Simulation summary

Formula & Symmetry & Case & Theory & Lowest optical phonon at the zone centre (negative if imaginary) [cm⁻¹] \\
\hline
orthorhombic MgSrBaAs2 & Cmc2_1 & at 1 GPa & DFT-PBEsol & 65.06 \\